First-principles data

With LAK on r2SCAN geometries, we obtain for an O atom (bonded to 3 Ga; to 3 Ga and 1 Zn without the defect; 3.06 Å from the defect) at an O vacancy (charge 0; the missing O was bonded to 2 Ga and 1 Zn; nearest metals Ga at 1.3 Å, Zn at 1.8 Å, Ga at 2.4 Å, Ga at 2.9 Å and Zn at 3.5 Å) in amorphous Ga-Zn oxide (Ga:Zn = 5:1) (remark: such values missed their lab check; a learned potential made the glass) a ¹⁷O NMR quadrupolar coupling parameter C_Q of 3.53 MHz.

Calculations on an O atom (bonded to 1 In and 2 Ga; 2.66 Å from the defect) at an O vacancy holding two H (charge 0; as two H on metals; the missing O was bonded to 3 In; nearest metals In at 1.9 Å, In at 2.1 Å, In at 2.3 Å, In at 3.1 Å and Ga at 3.4 Å) in amorphous phase of In-Ga-Zn-O with 2:1:1 cation stoichiometry with HSE06 on r2SCAN geometries (remark: such values missed their lab check; a learned potential made the glass) yield a ¹⁷O NMR quadrupolar coupling parameter C_Q of 4.25 MHz.

Calculations on an O atom (bonded to 3 Ga; 2.77 Å from the defect) at an O vacancy holding one H (charge +1; as H on metal; the missing O was bonded to 3 Ga; nearest metals Ga at 2.0 Å, Ga at 2.0 Å, Ga at 2.2 Å, Ga at 3.1 Å and Ga at 3.3 Å) in Ga2O3 (amorphous) with r²SCAN (remark: such values missed their lab check; a learned potential made the glass) yield a ¹⁷O NMR quadrupolar coupling parameter C_Q of 5.63 MHz and an EFG asymmetry parameter η of 0.44.

With HSE06 on r2SCAN geometries, we obtain for an O atom (bonded to 1 Ga and 2 Zn; to 1 In, 1 Ga and 2 Zn without the defect; 2.71 Å from the defect) at interstitial H (charge -1; as H on metal; nearest metals In at 1.8 Å, Zn at 2.1 Å, Ga at 2.7 Å, Zn at 3.1 Å and Ga at 3.5 Å) in amorphous In-Ga-Zn oxide (In:Ga:Zn = 3:2:1) (remark: such values missed their lab check; a learned potential made the glass; usually not the lowest form at this charge) a ¹⁷O NMR quadrupolar coupling parameter C_Q of 4.89 MHz.

With LAK on r2SCAN geometries, we obtain for an O atom (bonded to 3 Ga; 3.01 Å from the defect) at an O vacancy (charge 0; the missing O was bonded to 1 Ga and 2 Zn; nearest metals Zn at 1.3 Å, Ga at 1.6 Å, Zn at 1.7 Å, Zn at 3.4 Å and Ga at 3.5 Å) in amorphous Ga-Zn-O with Ga:Zn = 1:2 (remark: such values missed their lab check; a learned potential made the glass) a ¹⁷O NMR quadrupolar coupling parameter C_Q of 5.36 MHz.

With r²SCAN, we obtain for an O atom (neighbours Ga at 1.88 Å (which has 4 O), Ga at 1.96 Å (6 O), Ga at 2.12 Å (4 O), In at 2.24 Å (6 O); 2.52 Å from the defect) at an O vacancy holding two H (charge 0; as two H on metals; the missing O was bonded to 3 Ga; nearest metals Ga at 1.9 Å, Ga at 2.3 Å, Ga at 2.4 Å, Ga at 2.9 Å and Ga at 3.0 Å) in amorphous In-Ga-O with In:Ga = 1:2 (remark: such values missed their lab check; a learned potential made the glass; the sign means little, as η is near 1) a ¹⁷O NMR quadrupolar coupling parameter C_Q of -2.37 MHz and an EFG asymmetry parameter η of 0.94.

With r²SCAN, we obtain for an O atom (bonded to 4 In at 2.05 to 2.47 Å) (the lower in coupling of 2 such) in amorphous In-Zn oxide (In:Zn = 5:1) (defect-free, quenched sample 7) (remark: such values missed their lab check; a learned potential made the glass) a ¹⁷O NMR quadrupolar coupling parameter C_Q of -3.33 MHz and an EFG asymmetry parameter η of 0.53.

Calculations on an O atom (bonded to 2 In and 1 Ga; 3.56 Å from the defect) at an O vacancy holding one H (charge -1; as H on metal; the missing O was bonded to 1 In, 1 Ga and 2 Zn; nearest metals In at 1.6 Å, Ga at 1.6 Å, Zn at 2.5 Å, Ga at 2.9 Å and Zn at 2.9 Å) in amorphous phase of In-Ga-Zn-O with 1:1:2 cation stoichiometry with LAK on r2SCAN geometries (remark: such values missed their lab check; a learned potential made the glass; metals trap two of the electrons, and in HSE06 such forms are almost never as stable as charge +1; the sign means little, as η is near 1) yield a ¹⁷O NMR quadrupolar coupling parameter C_Q of -3.78 MHz.

With HSE06 on r2SCAN geometries, we obtain for an O atom (bonded to 1 In and 3 Zn; 2.93 Å from the defect) at interstitial H (charge +1; as a hydroxyl; nearest metals Zn at 2.4 Å, Zn at 2.5 Å, In at 2.6 Å, In at 2.7 Å and In at 2.7 Å) in amorphous In-Zn-O with In:Zn = 1:3 (remark: such values missed their lab check; a learned potential made the glass) a ¹⁷O NMR quadrupolar coupling parameter C_Q of 3.44 MHz.

With HSE06 on r2SCAN geometries, we obtain for an O atom (bonded to 2 In and 1 Zn; 2.85 Å from the defect) at an O vacancy holding one H (charge -1; as H on metal; the missing O was bonded to 3 In and 1 Zn; nearest metals In at 1.8 Å, In at 2.2 Å, Zn at 2.2 Å, In at 2.3 Å and Zn at 3.7 Å) in amorphous phase of In-Ga-Zn-O with 2:1:2 cation stoichiometry (remark: such values missed their lab check; a learned potential made the glass; it may ionize in a larger cell; metals trap two of the electrons, and in HSE06 such forms are almost never as stable as charge +1) a ¹⁷O NMR quadrupolar coupling parameter C_Q of 6.24 MHz.

Calculations on an O atom (bonded to 2 In, 1 Ga and 1 Zn; 2.67 Å from the defect) at an O vacancy holding one H (charge -1; as H on metal; the missing O was bonded to 2 In and 1 Ga; nearest metals Ga at 1.6 Å, In at 1.7 Å, In at 2.4 Å, Zn at 3.3 Å and Zn at 3.7 Å) in amorphous phase of In-Ga-Zn-O with 5:1:6 cation stoichiometry with r²SCAN (remark: such values missed their lab check; a learned potential made the glass; it may ionize in a larger cell; metals trap two of the electrons, and in HSE06 such forms are almost never as stable as charge +1) yield a ¹⁷O NMR quadrupolar coupling parameter C_Q of 3.06 MHz and an EFG asymmetry parameter η of 0.34.

With r²SCAN, we obtain for an O atom (bonded to 4 In; 3.22 Å from the defect) at an O vacancy holding two H (charge +2; as one H on metal and a hydroxyl; the missing O was bonded to 2 In and 2 Zn; nearest metals Zn at 1.9 Å, In at 2.4 Å, Zn at 2.7 Å, In at 2.7 Å and Zn at 3.1 Å) in amorphous In-Zn oxide (In:Zn = 1:2) (remark: such values missed their lab check; a learned potential made the glass) a ¹⁷O NMR quadrupolar coupling parameter C_Q of 2.02 MHz and an EFG asymmetry parameter η of 0.21.

Calculations on an O atom (bonded to 1 Ga and 2 Zn; 2.50 Å from the defect) at an O vacancy (charge 0; the missing O was bonded to 2 Ga and 1 Zn; nearest metals Ga at 1.2 Å, Ga at 1.6 Å, Zn at 2.1 Å, Zn at 2.8 Å and Ga at 3.2 Å) in amorphous Ga-Zn-O with Ga:Zn = 1:1 with r²SCAN (remark: such values missed their lab check; a learned potential made the glass; the sign means little, as η is near 1) yield a ¹⁷O NMR quadrupolar coupling parameter C_Q of 4.29 MHz and an EFG asymmetry parameter η of 0.92.

Calculations on an O atom (bonded to 4 Zn; 3.01 Å from the defect) at interstitial H (charge -1; as H on metal; nearest metals Zn at 1.6 Å, Zn at 1.7 Å, Zn at 2.9 Å, Zn at 3.2 Å and Zn at 3.2 Å) in amorphous In-Zn-O with In:Zn = 1:5 with r²SCAN (remark: such values missed their lab check; a learned potential made the glass; usually not the lowest form at this charge; includes a lasting rearrangement of the glass) yield a ¹⁷O NMR quadrupolar coupling parameter C_Q of 1.52 MHz and an EFG asymmetry parameter η of 0.86.

With r²SCAN, we obtain for an O atom (bonded to 1 In and 4 Zn at 2.04 to 2.21 Å) in amorphous In-Zn-O with In:Zn = 1:1 (defect-free quenched configuration #5) (remark: such values missed their lab check; a learned potential made the glass) a ¹⁷O NMR quadrupolar coupling parameter C_Q of 1.32 MHz and an EFG asymmetry parameter η of 0.24.

With HSE06 on r2SCAN geometries, we obtain for an O atom (bonded to 3 In; 2.85 Å from the defect) at an O vacancy holding one H (charge -1; as H on metal; the missing O was bonded to 4 In; nearest metals In at 1.6 Å, In at 2.0 Å, In at 2.3 Å, In at 2.7 Å and In at 3.8 Å) in amorphous phase of In-Ga-Zn-O with 4:1:1 cation stoichiometry (remark: such values missed their lab check; a learned potential made the glass; it may ionize in a larger cell; metals trap two of the electrons, and in HSE06 such forms are almost never as stable as charge +1) a ¹⁷O NMR quadrupolar coupling parameter C_Q of 4.88 MHz.